| Compound | Space group | Functional | Result |
|---|---|---|---|
| NbCoNiRh | Pmmm | r2SCAN | elastic constant C11 337 GPa; elastic constant C12 174 GPa; elastic constant C13 192 GPa; elastic constant C22 349 GPa; elastic constant C23 160 GPa; elastic constant C33 387 GPa |
| AgNiP4O12 | C2/c | r²SCAN+U | elastic constant C11 66.5 GPa; elastic constant C12 34.3 GPa; elastic constant C13 32.7 GPa; elastic constant C22 136 GPa; elastic constant C23 60.2 GPa; elastic constant C33 94.2 GPa |
| Sc4CNS2 | P2/m | r2SCAN | elastic constant C46 10.1 GPa |
| LaCoAl2 | Cmcm | r2SCAN | elastic constant C44 53.4 GPa; elastic constant C55 80.1 GPa; elastic constant C66 45.9 GPa |